Computed values

## SrCaO2 [R-3m], -1.2% uniaxial strain along [0001]
LDA results
remark: doubtful: the differences between the cells may be largely numerical noise or rounding
hole mass (harmonic mean over directions): 0.809 m_e

## Ge4SSe2Te [Pm], -1% biaxial strain in the (001) plane
r2SCAN results
hole mass (harmonic mean over directions): 0.431 m_e